In3GaS4 (space group Cmmm) was studied in PBEsol, where its density of states within about 0.2 eV of the Fermi level equals 0.344 states/eV per atom. Within optB88-vdW, Ta<sub>2</sub>Nb<sub>2</sub>CN<sub>3</sub> (space group P3m1) is found to have a density of states within about 0.2 eV of the Fermi level of 0.273 states/eV per atom. AgCu<sub>2</sub>Sn (space group Pmm2) (uniaxial strain ε = -2.25% along [001]) was studied in PBEsol, where its density of states within about 0.2 eV of the Fermi level equals 0.272 states/eV per atom, its energy relative to the unstrained cell equals 1.884 meV/atom and its uniaxial stress, positive in tension equals -1.780 GPa. Cd<sub>2</sub>Sn<sub>2</sub>S<sub>3</sub>Te (space group Pmmm) was studied in PBEsol, where its density of states within about 0.2 eV of the Fermi level equals 0.170 states/eV per atom. MgAu (space group R-3m) was studied in r2SCAN+rVV10, where its density of states within about 0.2 eV of the Fermi level equals 0.305 states/eV per atom and its mean Fermi velocity equals 11.31 10⁵ m/s. Within PBEsol, ordered Ge<sub>0.2</sub>Si<sub>0.8</sub>C (space group R3m) (at 5 GPa) is found to have a density of states within about 0.2 eV of the Fermi level of 0.180 states/eV per atom. Within PBEsol, Ag<sub>3</sub>CuCo<sub>2</sub>Sn<sub>2</sub> (space group Amm2) (remark: doubtful) is found to have a density of states within about 0.2 eV of the Fermi level of 0.754 states/eV per atom. Within PBE, SiC (space group P-6m2) is found to have a density of states within about 0.2 eV of the Fermi level of 0.285 states/eV per atom, a mean Fermi velocity of 10.78 10⁵ m/s and an energy relative to the P3m1 structure of 1304 meV/atom. Within LDA, AuAlPCl (space group R3m) is found to have a density of states within about 0.2 eV of the Fermi level of 0.268 states/eV per atom and a mean Fermi velocity of 4.726 10⁵ m/s. TaSiC<sub>2</sub> (space group P3m1) was studied in AM05, where its density of states within about 0.2 eV of the Fermi level equals 0.216 states/eV per atom. Within PBE, CaPb2Bi2 (space group P-3m1) is found to have a density of states within about 0.2 eV of the Fermi level of 0.415 states/eV per atom. Within PBEsol, PtPdNiSi (space group Pmc2<sub>1</sub>) is found to have a density of states within about 0.2 eV of the Fermi level of 0.558 states/eV per atom. Within PBEsol, Ta2Ru3Al3 (space group Pmmm) (on the lattice of Ta2Ru3Co3) is found to have a density of states within about 0.2 eV of the Fermi level of 0.708 states/eV per atom. Within PBEsol, Sn (space group Imma) is found to have a density of states within about 0.2 eV of the Fermi level of 0.460 states/eV per atom and a mean Fermi velocity of 12.76 10⁵ m/s. barium ferroniobate (space group Amm2) (+1.6% biaxial strain parallel to (001)) was studied in PBE, where its density of states within about 0.2 eV of the Fermi level equals 0.228 states/eV per atom, its spin polarisation near the Fermi level equals -58.50 %, its largest spin moment on one atom equals 3.588 μB, its energy relative to the unstrained cell equals 4.438 meV/atom and its mean in-plane stress, positive in tension equals 3.502 GPa. Within PBE, ZrPt3Si3Ge (space group Pm) (-1% biaxial strain in the (001) plane) is found to have a density of states within about 0.2 eV of the Fermi level of 0.462 states/eV per atom.